formula & symmetry & functional & assured HSE06 hole DOS effective mass [m₀] & average in-plane hole effective mass (HSE06) [m₀] \\
\hline
MoWTe$_4$ & P$\bar{6}$m2, hexagonal & HSE & 0.39 & 0.52 \\